Calculated properties

wurtzite GaN, Re_Ga center, defect charge +2, spin moment 2 μ_B, concentration 1·10²⁰ cm⁻³, neglecting scattering by free electrons and holes
functional: HSE06 (partly with r2SCAN force constants) + T-matrix and Boltzmann transport
remark: the same calculation in r2SCAN missed its lab check on dopants that give free carriers; the defect's scattering is probably a little low; leaves out scattering by the defect's spin or reorientation; from a small supercell, whose images affect the defect strongly
⟨τ_ph-def⁻¹⟩ at 1 THz: 0.19 ns⁻¹
⟨τ_ph-def⁻¹⟩ at 1.5 THz: 1.3 ns⁻¹
⟨τ_ph-def⁻¹⟩ at 2 THz: 6.8 ns⁻¹
⟨τ_ph-def⁻¹⟩ at 3 THz: 160 ns⁻¹
⟨τ_ph-def⁻¹⟩ at 4 THz: 77 ns⁻¹
⟨τ_ph-def⁻¹⟩ at 6 THz: 62 ns⁻¹

Ge(100)-2×1 with the dangling bond of every dimer atom saturated by one H, etch step (*Ge)2(*GeH)Ge(OCH3) + HCl(g) → (*Ge)2GeCl(OCH3) + *GeH2 (HCl breaking the Ge-Ge dimer bond), simulation box with 1.28 nm² in-plane area
functional: transition-state theory on RPBE//r2SCAN+rVV10
remark: r2SCAN+rVV10 missed its lab check on barriers
log10 of the rate of passage through the TS in s⁻¹ per free site from the gas-phase reactant at 1 Torr and 25 °C: -19.8
log10 of the rate of passage through the TS in s⁻¹ per free site from the gas-phase reactant at 1 Torr and 250 °C: -10.0
log10 of the rate of passage through the TS in s⁻¹ per free site from the gas-phase reactant at 1 Torr and 600 °C: -4.6

a-InZnO (In:Zn = 2:1), O atom (neighbours Zn at 2.01 Å (which has 4 O), In at 2.03 Å (4 O), In at 2.17 Å (6 O), In at 2.23 Å (6 O); 3.92 Å from the defect) at an O vacancy (charge +2; the missing O was bonded to 3 In and 1 Zn; nearest metals In at 2.3 Å, Zn at 2.4 Å, In at 2.7 Å, In at 2.8 Å and In at 3.0 Å)
functional: LAK on r2SCAN geometries
remark: such values missed their lab check; a learned potential made the glass; includes a lasting rearrangement of the glass
¹⁷O C_Q: -3.09 MHz
asymmetry parameter η of the electric field gradient tensor: 0.18

complexation reaction [Ca(H2O)8]²⁺ + Br⁻ → [CaBr(H2O)6]⁺ + 2 H2O in water
functional: r2SCAN-D4/SMD//B3LYP-D4 with 12 explicit outer waters
remark: the same calculation in ωB97M-V/SMD missed its lab check; the method's mean absolute error on like measurements is 2.9 log units; a species may have a lower form
log K for binding at 25 °C: -2.4